HSE06+D3(BJ) run on W3S4TeSe [Imm2, no. 44] finished: computed energy gap = 0.62 eV
HISS run on Ta4Mo, (100) film, about 11 Å thick ({210} on the underlying cubic axes), with Zr for the outermost Ta finished: work function = 3.60 eV
DFT (LDA) run on CuI3 [P-1, no. 2] finished: DOS near EF (about ±0.4 eV) = 0.632 states/eV per atom
DFT-HSE06 run on Pt3Fe [P6_3/mmc, no. 194], (0001) surface plane, film thickness 8.9 Å (remark: doubtful) finished: DOS near EF (about ±0.2 eV) = 0.473 states/eV per atom, DOS spin polarization near EF = -6.92 %
PBEsol+D3 run on Al2Ga2Mg [I4/mmm, no. 139], (100) surface plane, film thickness 10.3 Å finished: work function = 4.33 eV
DFT-HSE06 run on Cu3Ag [P4/mmm, no. 123], (110) surface plane, film thickness 9.5 Å (remark: doubtful) finished: work function = 4.24 eV
DFT-HSE06 run on AlB2-type YB2, point defect Ir_Y, 1 in every 8 substituted finished: ΔE_sub = 1.30 eV
rMS-RPBEl run on AuPt2Mg3 [P4/mmm, no. 123], point defect V_Pt⁰, 54-atom host supercell, chemical potentials taken from the elemental phases (remark: doubtful: it includes the strain energy of another functional's geometry) finished: formation energy E_f = 1.80 eV
MACE-MPA-0 (machine-learned potential) run on UPt5 [F-43m] finished: volume per atom = 17.5 Å³/atom
mBEEF run on MoW4Nb2Ta [Pmmm, no. 47], point defect Mo_Ta⁰, 32-site supercell finished: DOS near EF (about ±0.4 eV) = 0.496 states/eV per atom
DFT-PBEsol run on Sn2InNi8 [Immm, no. 71] finished: DOS near EF (about ±0.4 eV) = 0.948 states/eV per atom
r²SCAN+D3(BJ) run on Y2I3 [C2/m, no. 12], point defect La_Y (9-fold site), 1 in every 12 substituted finished: unit-cell edge length a = 18.65 Å, b = 4.099 Å, cell length c = 10.94 Å, mean distance between the dopant and its 9 nearest neighbours = 3.541 Å, relative change in volume per atom = 0.711 %
r²SCAN+SOC run on Cr4TaTi [F-43m, no. 216], point defect Mn_Ti, 1 in every 4 substituted finished: DOS near EF (about ±0.4 eV) = 0.679 states/eV per atom, total spin moment ms of the cell = 4.455 μ_B, largest single-site spin moment (m_max) = 3.579 μ_B, largest single-atom μ_orb (magnitude) = 0.005 μ_B
DFT-r2SCAN run on AlGaBa [P4/nmm, no. 129], point defect Hg_Ga, 1 in every 8 substituted finished: mean distance between the dopant and its 4 nearest neighbours = 2.819 Å
DFT-r2SCAN run on Sn2GeSi [Pm, no. 6], (010) surface plane, H-terminated 14.8 Å slab finished: conduction band minimum below the vacuum level = 3.69 eV
DFT-r2SCAN run on CuBaSe2, slab cut parallel to the (001) plane, thickness: approx. 9 Å, indexing: ordered cell finished: work function = 4.89 eV
r²SCAN+rVV10 run on SnMn2S6 [C2/m, no. 12], point defect V_S⁰ (next to 3 Mn), 27-site supercell finished: total spin moment ms of the cell = 20 μ_B, largest single-site spin moment (m_max) = 3.619 μ_B
DFT (LDA) run on Ni2PdGe2Si [P4mm, no. 99], point defect V_Pd⁰, 24-atom host supercell, chemical potentials taken from the elemental phases (remark: doubtful: it includes the strain energy of another functional's geometry) finished: formation energy E_f = 1.61 eV
PBEsol+DMFT run on RhCoAs2 [Pmn2_1, no. 31] finished: highest long-lived on-site d-electron moment in the paramagnetic (PM) phase = 0.219 μ_B, largest equal-time local magnetic moment of any d shell = 1.405 μ_B, effective mass enhancement = 1.309
DFT-HSE06 run on Zn5Pd6Y [Cmmm, no. 65], (010) surface plane, film thickness 12.3 Å finished: computed energy gap = 0.00 eV
DFT-r2SCAN run on Ga5ZnAg6 [C2/m, no. 12], (010) surface plane, film thickness 13.1 Å finished: work function = 4.31 eV
DFT (LDA) run on TaHfS2Se2 [P2/m, no. 10] finished: DOS near EF (about ±0.2 eV) = 0.354 states/eV per atom
MS0 run on AlB2As3 [I-4m2, no. 119], point defect Cd_Al, 1 in every 9 substituted (remark: doubtful: it includes the strain energy of another functional's geometry) finished: ΔE_sub = 1.66 eV
r²SCAN+D3(BJ)+SOC run on Bi4SnCa2 [I4/mmm, no. 139], point defect V_Bi⁰, 28-site supercell finished: DOS near EF (about ±0.4 eV) = 0.468 states/eV per atom